DFT results

With MACE-MPA-0+D3(BJ) (machine-learned potential), we obtain for a neutral Au-on-K antisite (site 3 of 3) in CsK3Au2Sb2 [Pm] (32-atom cell, from the pure elements) an energy of formation of 1.20 eV. Calculations on a sheet of P2S3 [Pmn21] (3 layers) with HSE06+D3 yield a VBM depth below vacuum of 6.70 eV. Calculations on the (1 0 1) tetragonal CaPt2GaSn surface [P4/nmm] (t_film = 7.9 Å) with v2-sregTM yield a computed bandgap energy of 0.00 eV. Calculations on the (1 0 0) tetragonal PrMn2Ge2 surface [I4/mmm] (t_film = 3.9 Å) with mBEEF yield a density of states N(E) averaged over approximately E_F ± 0.2 eV of 1.107 states/eV per atom, a spin polarization around the Fermi energy of 20.18 % and a maximum site-projected spin moment of 3.560 μB. With DFT (PBEsol), we obtain for the (110) surface of HoAu2In [Fm-3m] (9.8 Å film) a net magnetization of 0.89 Bohr magnetons per atom. Calculations on the (010) surface of MnFeB2 [Amm2] (5.8 Å film) with DFT (PBEsol) yield an E_vac − E_F of 4.72 eV. With DFT (PBEsol), we obtain for the point defect Li(i)^0 in triclinic BeCd3Zn2Te6 [P1] (simulation box of 24 atoms) a largest displacement magnitude among host-lattice atoms of 0.125 Å. With r²SCAN+SOC, we obtain for the (1 0 0) tetragonal Ta2Si surface [I4/mcm] (t_film = 15.3 Å) an E_vac − E_F of 3.83 eV. Calculations on a neutral Co vacancy (site 1 of 5) in Co7Ni5 [Pmm2] (36-atom cell) with DFT (r2SCAN) yield a density of states N(E) averaged over approximately E_F ± 0.4 eV of 0.978 states/eV per atom, a spin polarization around the Fermi energy of -73.92 %, a cell spin magnetic moment of 46.84 μB and a maximum site-projected spin moment of 1.932 μB. With DFT (r2SCAN), we obtain for the point defect S(As) (site 1 of 2) in trigonal In4P3As [P3m1] (on 1 of 6 sublattice sites) a computed largest E_g near the Fermi energy of 0.576 eV and a computed energy gap between occupied and unoccupied states of 0.000 eV. Calculations on the (1 0 0) tetragonal PbSn4S5 surface [I4] (t_film = 13.7 Å) with DFT (PBEsol) yield a surface energy of 0.27 J/m2. Calculations on the point defect Va(Mg)^0 (site 1 of 4) in trigonal Mg4Sn3Ge3O16 [P3m1] (simulation box of 26 atoms) with hybrid DFT (HSE06) yield a computed largest E_g near the Fermi energy of 2.899 eV, a computed energy gap between occupied and unoccupied states of 0.000 eV, a cell spin magnetic moment of 2 μB and a maximum site-projected spin moment of 0.560 μB. Calculations on triclinic Pd4Ge4SeS3 [P1] with DFT (r2SCAN) yield a ΔH_f of -0.48 eV per atom. With DFT-LDA, we obtain for the point defect Se(Mo)^0 (next to 6 S) in hexagonal WMo3S4Se4 [P-6m2] (pure-element reservoirs, 36-atom supercell) (remark: doubtful: it includes the strain energy of another functional's geometry) an energy of formation of 5.32 eV. Calculations on a vanadium-on-Zn substitution in tetragonal Hg2Zn2SeTe3 [P-4m2] (on 1 of 8 sublattice sites) with hybrid DFT (HSE06) yield a computed largest E_g near the Fermi energy of 0.393 eV, a computed energy gap between occupied and unoccupied states of 0.393 eV, a cell spin magnetic moment of 3 μB and a maximum site-projected spin moment of 2.607 μB. Calculations on the (1 1 0) tetragonal YScN2 surface [I4_1/amd] (t_film = 9.9 Å) with hybrid DFT (HSE06) yield a computed bandgap energy of 1.70 eV.